{"compound": "InGaZnO4 (amorphous, quench rate = 270 K/ps)", "system": "In atom (bonded to 5 O and 1 H; to 6 O without the defect; 2.30 Å from the defect) at an O vacancy holding one H (charge +1; as H on metal; the missing O was bonded to 2 In, 1 Ga and 1 Zn; nearest metals Ga at 1.8 Å, In at 2.2 Å, In at 2.3 Å, Zn at 2.4 Å and In at 3.6 Å)", "method": "LAK on r²SCAN geometries", "remark": "such values missed their lab check, which had only other elements; a learned potential made the glass", "quadrupole coupling C_Q of ¹¹⁵In [MHz]": 211}